Calculated properties

According to r²SCAN, Ni4Si3B (Pm) has a total magnetic moment per atom of 0.00 μB/atom.
According to r2SCAN+rVV10, Ba1 H6 K1 Lu1 (P-6m2, no. 187) has a total magnetic moment per atom of 0.00 μB/atom.
According to r2SCAN+rVV10, Ta12V4InSe7 (P4mm) has a total magnetic moment per atom of 0.00 μB/atom.
At the LDA level, LaNiSi2 (Cmcm) shows a total magnetic moment per atom of 0.00 μB/atom.
According to r2SCAN+U+rVV10, Co9Ti3Si16B2O50 (Cm) (remark: the magnetic order is undecided) has a total magnetic moment per atom of 0.34 μB/atom.
According to r²SCAN, B5 Sb1 Sc3 (P-6m2, no. 187) has a total magnetic moment per atom of 0.00 μB/atom.
At the r2SCAN+rVV10 level, 2H-VTe2 shows a total magnetic moment per atom of 0.00 μB/atom.
At the r2SCAN+rVV10 level, SbAs3Se6 (P21/m) shows a total magnetic moment per atom of 0.00 μB/atom.
According to HSE06, F27 H24 Mg8 N6 Ru1 Tl3 (R-3, no. 148) has a total magnetic moment per atom of 0.00 μB/atom.
According to HSE06, Cu2 Ge1 Se3 (Cc, no. 9) has a total magnetic moment per atom of 0.00 μB/atom.
According to r²SCAN, Nb3 Os1 W1 (R-3m, no. 166) has a total magnetic moment per atom of 0.00 μB/atom.
At the r²SCAN level, C2 Cu1 N4 Sm1 (R-3m, no. 166) (remark: 4f moments left out) shows a total magnetic moment per atom of 0.00 μB/atom.
According to r²SCAN, C12 Sn9 Ta7 Ti11 (Cm, no. 8) has a total magnetic moment per atom of 0.00 μB/atom.
According to r²SCAN, As2 Au2 Ca1 Na1 (P-3m1, no. 164) has a total magnetic moment per atom of 0.00 μB/atom.
According to r2SCAN+U, Zn2Fe7O12 (I41/amd) has a total magnetic moment per atom of 1.24 μB/atom.
According to r²SCAN, S3 Ta2 (P-62m, no. 189) has a total magnetic moment per atom of 0.00 μB/atom.
At the r2SCAN+rVV10 level, N2 Na1 Ta1 (Pna21, no. 33) shows a total magnetic moment per atom of 0.00 μB/atom.
At the r2SCAN+U level, F8 Fe7 In1 Mg4 O32 S8 (P-1, no. 2) (remark: the magnetic order is undecided) shows a total magnetic moment per atom of 0.08 μB/atom.
According to r²SCAN, O4 Ti1 V2 (Cmmm, no. 65) has a total magnetic moment per atom of 0.00 μB/atom.
According to r2SCAN+rVV10, Al6 Mg1 Ni1 O32 V8 (P1, no. 1) has a total magnetic moment per atom of 0.00 μB/atom.
At the r²SCAN level, double perovskite Ba2ScTaO6 (Fm-3m, no. 225) shows a total magnetic moment per atom of 0.00 μB/atom.
At the r²SCAN level, Ni6 Os1 Pt8 Zn1 (I4/mmm, no. 139) shows a total magnetic moment per atom of 0.44 μB/atom.
At the r2SCAN+rVV10 level, N12 Rb1 Sr6 (I4/mmm, no. 139) shows a total magnetic moment per atom of 0.00 μB/atom.
At the r²SCAN level, Cl4 Hg1 Mg3 S2 (C2/m, no. 12) shows a total magnetic moment per atom of 0.00 μB/atom.